Simulation summary

Compound, Symmetry, Functional, Remark, Enthalpy of mixing ΔH_mix from the C2/m end members Ga2Te5 and Ga2S5 [meV/atom]
Ga2STe4, "C2/m, No. 12", r²SCAN+rVV10, doubtful: it includes the strain energy of another functional's geometry, 120.5